Relaxed structures from a DFT study of the aqueous equilibrium [In(H2O)6]³⁺ + C5H8NO2⁻ ⇌ [In(C5H8NO2)(H2O)4]²⁺ + 2 H2O; ligand, in any protonation state: L-prolinate

They can include metastable forms and fragments. Learned potentials proposed many of the starting structures.

A dissolved species (5 C, 18 H, 1 In, 1 N and 7 O atoms, charge +2, singlet), relaxed in B3LYP-D4 in a continuum of water:
32
pbc="F F F"
In 2.184 -1.05 -0.985
O -0.931 0.358 -1.413
C -0.368 0.633 -0.337
O 0.807 0.285 0.015
C -1.111 1.475 0.703
C -1.385 0.731 2.025
C -2.77 0.111 1.811
C -3.526 1.212 1.077
N -2.48 1.813 0.163
H -0.544 2.403 0.85
H -1.411 1.459 2.849
H -0.6 -0.005 2.24
H -2.701 -0.792 1.184
H -3.268 -0.159 2.752
H -4.374 0.876 0.469
H -3.852 2.007 1.76
H -2.538 1.404 -0.785
O 3.167 0.859 -1.718
O 3.648 -2.312 -1.661
O 0.918 -2.687 -0.044
O 3.261 -0.924 1
O 0.87 -0.968 -2.795
H -2.606 2.827 0.06
H 4.124 0.778 -1.868
H 3.053 1.624 -1.128
H 3.538 -2.455 -2.614
H -0.041 -2.541 -0.118
H 1.081 -3.572 -0.412
H 4.228 -0.858 0.931
H 2.983 -0.182 1.565
H 0.047 -0.51 -2.456
H 0.596 -1.842 -3.12

A dissolved species (5 C, 16 H, 1 In, 1 N and 6 O atoms, charge +2, singlet), relaxed in B3LYP-D4 in a continuum of water:
29
pbc="F F F"
In -0.05 -1.292 -0.316
O 0.772 1.8 -2.963
C 0.407 1.068 -2.038
O 0.701 -0.189 -1.978
C -0.465 1.693 -0.93
C 0.224 2.882 -0.225
C 0.769 2.271 1.069
C -0.346 1.319 1.48
N -0.827 0.739 0.175
H -1.387 2.009 -1.438
H -0.528 3.65 0.007
H 0.996 3.34 -0.856
H 1.698 1.713 0.874
H 0.975 3.02 1.846
H -0.027 0.517 2.159
H -1.181 1.864 1.945
H -1.844 0.634 0.206
O 0.781 -3.197 -1.07
O 1.879 -1.179 0.822
O -0.894 -2.34 1.45
O -1.947 -1.891 -1.344
H 0.14 -3.922 -1.17
H 1.519 -3.557 -0.546
H 2.466 -0.461 0.526
H 1.768 -1.051 1.781
H -1.07 -1.765 2.217
H -0.344 -3.071 1.784
H -1.919 -1.818 -2.315
H -2.266 -2.789 -1.15

A dissolved species (5 C, 20 H, 1 In, 1 N and 8 O atoms, charge +2, singlet), relaxed in B3LYP-D4 in a continuum of water:
35
pbc="F F F"
In 1.461 -0.456 1.561
O -0.373 0.041 0.575
C -1.258 -0.736 0.066
O -1.416 -1.937 0.32
C -2.184 -0.08 -0.964
C -2.023 -0.683 -2.371
C -0.875 0.135 -2.974
C -1.188 1.555 -2.513
N -1.801 1.371 -1.138
H -3.212 -0.138 -0.586
H -1.824 -1.761 -2.325
H -2.952 -0.525 -2.939
H 0.093 -0.198 -2.567
H -0.831 0.069 -4.069
H -1.949 2.031 -3.144
H -0.318 2.216 -2.423
H -2.61 1.988 -1.006
O 0.547 -2.532 2.032
O 3.314 -0.814 2.342
O 1.441 1.812 2.197
O 2.384 0.773 -0.293
O 0.436 -0.331 3.708
O 1.934 -1.897 -0.235
H -1.116 1.599 -0.399
H 0.242 -2.564 2.953
H -0.274 -2.519 1.47
H 3.548 -0.098 2.952
H 0.628 2.096 2.646
H 1.561 2.437 1.463
H 3.146 1.332 -0.068
H 1.747 1.363 -0.729
H 0.848 0.311 4.311
H -0.505 -0.089 3.681
H 1.177 -2.421 -0.545
H 2.202 -1.348 -0.992

A dissolved species (5 C, 18 H, 1 In, 1 N and 7 O atoms, charge +2, singlet), relaxed in B3LYP-D4 in a continuum of water:
32
pbc="F F F"
In -0.759 0.53 -0.788
O 1.352 1.073 -1.081
C 2.152 1.059 -0.076
O 3.322 1.461 -0.128
C 1.605 0.55 1.27
C 2.514 -0.504 1.92
C 2.003 -1.803 1.294
C 0.487 -1.612 1.289
N 0.279 -0.124 1.121
H 1.481 1.445 1.899
H 2.347 -0.507 3.008
H 3.577 -0.305 1.734
H 2.379 -1.902 0.262
H 2.299 -2.703 1.852
H 0.041 -1.911 2.248
H -0.009 -2.167 0.485
H -0.335 0.201 1.87
O -0.155 -1.218 -2.062
O -0.675 2.5 -2.03
O -2.439 0.461 -2.334
O -1.829 2.045 0.494
O -2.364 -0.874 0.225
H 0.268 2.693 -2.178
H -0.803 -1.94 -2.124
H -3.136 1.12 -2.175
H -2.267 -1.814 -0.004
H -2.252 2.767 -0.001
H -2.896 -0.396 -2.382
H 0.677 -1.629 -1.769
H -3.277 -0.646 -0.017
H -2.509 1.684 1.088
H -1.08 2.464 -2.913

A dissolved species (5 C, 18 H, 1 In, 1 N and 7 O atoms, charge +2, singlet), relaxed in B3LYP-D4 in a continuum of water:
32
pbc="F F F"
In 2.22 -1.063 -0.967
O -0.851 0.431 -1.379
C -0.323 0.611 -0.266
O 0.823 0.194 0.108
C -1.082 1.401 0.802
C -1.518 0.542 2.009
C -2.945 0.107 1.654
C -3.529 1.355 1.006
N -2.373 1.908 0.205
H -0.462 2.256 1.098
H -1.519 1.168 2.913
H -0.83 -0.298 2.173
H -2.931 -0.728 0.935
H -3.527 -0.203 2.532
H -4.376 1.183 0.331
H -3.797 2.114 1.753
H -2.406 1.566 -0.771
O 2.996 0.884 -1.831
O 3.723 -2.253 -1.689
O 1.124 -2.752 0.077
O 3.417 -0.809 0.937
O 0.812 -1.109 -2.707
H -2.395 2.934 0.165
H 3.96 0.909 -1.959
H 2.778 1.671 -1.303
H 3.558 -2.457 -2.621
H 0.17 -2.599 0.187
H 1.205 -3.613 -0.369
H 4.38 -0.776 0.803
H 3.193 -0.02 1.459
H 0.04 -0.559 -2.382
H 0.465 -1.996 -2.902

A dissolved species with 12 outer waters (5 C, 42 H, 1 In, 1 N and 19 O atoms, charge +2, singlet), relaxed in B3LYP-D4 in a continuum of water:
68
pbc="F F F"
In 1.463 -0.747 -0.059
O -1.777 0.48 -0.139
C -1.089 0.848 0.838
O 0.087 0.456 1.119
C -1.673 1.837 1.83
C -2.111 1.21 3.184
C -3.578 1.657 3.378
C -3.745 2.855 2.445
N -2.904 2.471 1.272
H -0.94 2.637 1.992
H -1.459 1.586 3.983
H -2.021 0.115 3.165
H -4.267 0.855 3.074
H -3.805 1.923 4.419
H -4.773 3.046 2.113
H -3.316 3.774 2.866
H -3.392 1.776 0.687
O 2.405 1.189 -0.597
O 2.898 -1.848 -1.132
O 0.4 -2.633 0.541
O 2.659 -0.761 1.796
O 0.024 -0.581 -1.795
H -2.634 3.26 0.632
H 2.883 1.047 -1.457
H 1.731 1.901 -0.784
H 3.229 -1.302 -1.866
H -0.605 -2.543 0.454
H 0.681 -3.339 -0.093
H 3.337 -1.483 1.732
H 2.12 -0.885 2.631
H -0.812 -0.267 -1.36
H -0.167 -1.452 -2.25
O 0.594 3.056 -1.345
H 0.531 2.63 -2.23
H 1.129 3.875 -1.485
O -2.805 -3.734 -1.898
H -3.544 -3.397 -2.426
H -1.992 -3.481 -2.397
O 0.77 1.378 -3.575
H 0.418 0.629 -3.038
H 0.261 1.379 -4.399
O 2.058 5.364 -1.587
H 2.965 5.222 -1.904
H 1.681 6.005 -2.21
O -0.408 -2.933 -2.979
H 0.313 -3.476 -2.564
H -0.248 -2.954 -3.935
O 1.527 -4.048 -1.501
H 2.03 -4.875 -1.545
H 2.188 -3.291 -1.47
O -1.75 4.28 -0.485
H -0.951 3.805 -0.822
H -2.262 4.505 -1.276
O 1.103 -1.043 3.946
H 0.331 -0.486 3.761
H 0.796 -1.97 3.778
O 0.524 -3.585 3.165
H -0.346 -3.96 3.37
H 0.475 -3.331 2.215
O -2.197 -2.331 0.366
H -2.499 -2.817 -0.443
H -2.252 -1.386 0.132
O 3.355 0.529 -3.031
H 4.077 1.004 -3.47
H 2.526 0.848 -3.457
O 4.462 -2.579 0.93
H 4.3 -3.517 1.115
H 3.99 -2.394 0.072

A dissolved species with 12 outer waters (5 C, 40 H, 1 In, 1 N and 18 O atoms, charge +2, singlet), relaxed in B3LYP-D4 in a continuum of water:
65
pbc="F F F"
In -0.505 0.497 0.062
O 0.53 3.664 -2.471
C -0.015 2.924 -1.638
O 0.043 1.642 -1.704
C -0.848 3.552 -0.507
C -0.179 4.768 0.156
C 0.533 4.154 1.364
C -0.481 3.132 1.866
N -1.124 2.593 0.614
H -1.802 3.822 -0.986
H -0.956 5.472 0.49
H 0.489 5.296 -0.535
H 1.46 3.65 1.048
H 0.789 4.891 2.138
H -0.034 2.316 2.448
H -1.258 3.614 2.477
H -2.134 2.536 0.757
O 0.107 -1.334 -1.031
O 1.584 0.785 0.66
O -0.911 -0.355 2.018
O -2.538 -0.044 -0.63
H -0.648 -1.856 -1.352
H 0.736 -1.984 -0.595
H 2.184 0.593 -0.115
H 1.933 0.272 1.438
H -1.872 -0.565 2.194
H -0.388 -1.194 2.206
H -2.556 -0.137 -1.624
H -2.719 -0.961 -0.288
O -2.779 -2.635 0.199
H -2.665 -2.948 -0.736
H -1.93 -2.827 0.628
O 2.992 2.458 -3.052
H 2.105 2.879 -2.961
H 3.076 2.25 -3.995
O -2.454 -3.158 -2.442
H -2.44 -2.257 -2.844
H -1.663 -3.608 -2.775
O 4.038 -1.647 0.456
H 3.713 -1.254 1.294
H 3.91 -0.943 -0.211
O -0.632 -4.357 4.085
H -1.298 -4.891 3.623
H -0.026 -5.007 4.474
O 1.755 -3.045 0.11
H 2.655 -2.622 0.186
H 1.88 -3.887 -0.352
O 2.595 -0.677 2.667
H 2.8 -0.266 3.52
H 1.899 -1.356 2.836
O -0.027 0.332 -4.081
H 0.625 -0.385 -4.082
H 0.144 0.835 -3.249
O -2.456 -0.534 -3.267
H -1.587 -0.233 -3.647
H -3.144 -0.211 -3.869
O 3.048 0.212 -1.507
H 2.469 -0.414 -1.97
H 3.059 1.021 -2.082
O -3.486 -0.963 2.399
H -3.671 -1.411 3.239
H -3.57 -1.655 1.715
O 0.561 -2.473 2.505
H 0.918 -2.871 1.678
H 0.164 -3.197 3.048

A dissolved species with 12 outer waters (5 C, 44 H, 1 In, 1 N and 20 O atoms, charge +2, singlet), relaxed in B3LYP-D4 in a continuum of water:
71
pbc="F F F"
In 0.647 -0.811 0.521
O -1.044 -0.545 -0.77
C -2.034 -1.265 -1.136
O -2.158 -2.491 -0.97
C -3.135 -0.506 -1.876
C -2.878 -0.444 -3.391
C -1.887 0.72 -3.537
C -2.327 1.733 -2.469
N -3.135 0.937 -1.471
H -4.104 -0.952 -1.622
H -2.497 -1.397 -3.782
H -3.828 -0.218 -3.899
H -0.861 0.379 -3.338
H -1.908 1.161 -4.543
H -2.983 2.513 -2.875
H -1.487 2.206 -1.947
H -4.119 1.288 -1.434
O -0.186 -3 0.72
O 2.147 -0.819 1.966
O 0.123 1.473 1.052
O 1.638 0.421 -1.154
O -0.878 -0.726 2.403
O 1.996 -2.208 -0.741
H -2.784 1.044 -0.493
H -0.499 -3.213 1.631
H -0.978 -2.998 0.116
H 1.881 -0.226 2.689
H -0.856 1.583 1.095
H 0.443 2.143 0.399
H 2.604 0.232 -1.259
H 1.523 1.401 -1.147
H -0.469 -0.1 3.045
H -0.884 -1.593 2.871
H 2.193 -3.066 -0.305
H 2.864 -1.788 -0.964
O 4.712 -0.374 1.419
H 3.747 -0.507 1.652
H 4.923 0.525 1.712
O -5.728 1.904 -0.965
H -5.577 2.124 -0.018
H -5.969 2.743 -1.385
O -0.498 -3.235 3.396
H 0.49 -3.327 3.478
H -0.905 -3.896 3.975
O -5.078 2.342 1.737
H -5.667 1.887 2.359
H -5.077 3.268 2.029
O 2.197 -3.233 3.2
H 2.302 -3.855 2.452
H 2.214 -2.339 2.761
O 3.186 4.717 -0.348
H 3.765 4.867 -1.113
H 2.93 5.607 -0.058
O 1.103 3.069 -0.902
H 1.837 3.714 -0.735
H 0.497 3.486 -1.533
O 2.062 -4.583 0.684
H 2.136 -5.465 0.29
H 1.11 -4.345 0.65
O 4.118 -0.608 -1.212
H 4.857 -0.633 -1.864
H 4.504 -0.48 -0.308
O 0.663 1.168 3.722
H 0.562 1.608 2.85
H 0.376 1.813 4.386
O 6.177 -0.68 -3.048
H 6.138 0.056 -3.679
H 6.16 -1.476 -3.603
O -2.578 1.236 1.271
H -2.396 0.422 1.779
H -3.431 1.61 1.585

A dissolved species with 12 outer waters (5 C, 44 H, 1 In, 1 N and 20 O atoms, charge +2, singlet), relaxed in B3LYP-D4 in a continuum of water:
71
pbc="F F F"
In 1.122 -0.276 -0.053
O -2.343 -0.068 -0.391
C -1.849 0.517 0.595
O -0.614 0.63 0.87
C -2.781 1.192 1.605
C -2.665 0.619 3.027
C -3.663 -0.543 3.018
C -4.844 0.03 2.24
N -4.208 0.932 1.207
H -2.586 2.272 1.564
H -2.971 1.388 3.752
H -1.635 0.318 3.257
H -3.237 -1.411 2.491
H -3.96 -0.864 4.026
H -5.465 -0.714 1.728
H -5.478 0.663 2.874
H -4.189 0.478 0.28
O 2.049 1.559 0.971
O 2.749 -1.341 -0.814
O 0.063 -2.277 0.787
O 2.105 -0.881 2.015
O -0.227 -0.982 -1.788
H -4.738 1.83 1.114
H 3.005 1.706 0.751
H 1.598 2.422 0.771
H 2.683 -1.419 -1.786
H -0.821 -2.518 0.408
H 0.677 -3.013 0.551
H 2.411 -0.039 2.389
H 1.467 -1.247 2.677
H -1.133 -0.793 -1.45
H -0.157 -1.949 -1.967
O 1.178 1.336 -1.714
H 1.883 2.029 -1.651
H 1.228 0.985 -2.646
O 5.201 -0.601 -0.186
H 4.28 -0.906 -0.45
H 5.767 -0.795 -0.948
O 0.082 -1.975 3.498
H 0.298 -2.797 3.964
H -0.122 -2.246 2.573
O -2.476 -2.867 -0.031
H -2.521 -3.31 -0.893
H -2.695 -1.933 -0.219
O 1.019 3.988 0.3
H 0.21 3.762 -0.214
H 1.719 4.043 -0.382
O 2.358 -1.995 -3.609
H 1.672 -2.653 -3.35
H 3.001 -2.475 -4.151
O 2.031 -3.829 -0.239
H 2.708 -4.424 0.114
H 2.466 -2.943 -0.421
O 3.061 3.322 -1.539
H 3.48 3.643 -2.351
H 3.777 2.917 -0.995
O -1.035 2.984 -1.315
H -0.342 2.329 -1.56
H -1.173 3.514 -2.114
O -5.569 3.378 1.147
H -5.25 3.985 0.46
H -6.519 3.288 0.97
O 0.431 -3.564 -2.428
H -0.095 -4.306 -2.761
H 0.959 -3.904 -1.668
O 1.446 0.479 -4.244
H 1.748 -0.455 -4.117
H 0.601 0.412 -4.713
O 4.632 1.969 0.232
H 4.951 1.037 0.061
H 5.244 2.358 0.874
